Calculated properties

When In3CuAl3Ge2 in P-62m is calculated with r²SCAN, the mean atomic volume is 19.2 Å3/atom.
When LiVTe2 (lithium vanadium telluride) in P-3m1 is calculated with SevenNet-l3i5 (machine-learned potential), the mean atomic volume is 23.5 Å3/atom.